crystal	symmetry	theory	computed band gap Eg [eV]
MgBeSi2As4	I-4	HSE06	1.8